Simulation summary

compound, space group, theory, remark, result
silver gold oxide (Ag3AuO2), R-3m, r2SCAN+rVV10, -, enthalpy of formation -0.12 eV/atom
N2SeTh2, P-3m1, r²SCAN, -, enthalpy of formation -2.20 eV/atom
magnesium iron palladium oxide (MgFe2PdO6), R3, r2SCAN+U, -, largest local moment 3.92 μB; saturation magnetisation μ_0M_s 0.00 T; E(lowest non-FM order) − E(FM) -19 meV per magnetic atom
lithium ruthenium molybdenum oxide (LiRuMoO6), R3, r²SCAN, -, largest local moment 1.30 μB; saturation magnetisation μ_0M_s 0.00 T; E(lowest non-FM order) − E(FM) -78.7 meV per magnetic atom
As2CsH2O8Sc, P21/c, DD-r2SCANH with spin-orbit coupling, -, Eg^dir − Eg (DD-r2SCANH) 0.00 eV
double perovskite Ba2LuO6Sb, -, r²SCAN, -, average volume per atom 14.6 Å3/atom
MnCo2, Cmmm, r²SCAN, -, enthalpy of formation -0.15 eV/atom
AgCrP2Se6, C2, GGA-PBE, -, D_calc 4.26 g/cc; E_hull (compound itself excluded from the hull) -37 meV/atom; atomisation energy per atom 3.18 eV/atom
C2MgO6Pb, R-3, r2SCAN+rVV10, -, bulk modulus K 95 GPa
copper oxide (Cu3O4), P21/c, r²SCAN, -, average volume per atom 10.1 Å3/atom
CuHS, P212121, GGA-PBE, -, average volume per atom 16.0 Å3/atom
erbium rhodium germanide (ErRh2Ge2), I4/mmm, GGA-PBE, 4f moments left out, total magnetic moment per atom 0.00 μ_B/atom